Compound, Space group, System, Functional, Remark, Result, experiment
SbInF6, R-3, on the lattice of SbRhF6, HSE06, doubtful: it relaxed to a cell whose proportions differ from the given one's by over 8%, calculated minimum direct band gap 4.818 eV, -
ZnPt3CaSr, "R3m, #160", P = 5 GPa, r2SCAN, -, V/N 18.4 A^3/atom, -
ordered Cs0.5K0.5HO, "P1, #1", -, PBEsol, -, V/N 16.0 A^3/atom, -
HgCu2SiSeS2Te, "Cm, #8", -0.5% uniaxial strain parallel to [100], TPSSh, -, calculated band gap 0.99 eV, -
In4AsSb3, Pmm2, -, r2SCAN, -, V/N 33.5 A^3/atom, -
ZrS3, "P2_1/m, #11", (001) in-plane biaxial strain of -3.6%, HSE06+D3(BJ), -, calculated band gap 1.40 eV, "unstrained ZrS3 (monoclinic, P21/m): optical gap 2.17 eV (single crystal, optical transmission)"
TiZr2WN2, "Amm2, #38", -, LAK, -, N(E) within ~0.2 eV of EF 0.514 states/eV per atom, -
PbZnNa2SeS3, "Cm, #8", -, PBEsol, doubtful: the gap is so narrow that the bands may be inverted, CBM effective mass 0.16 m_0, -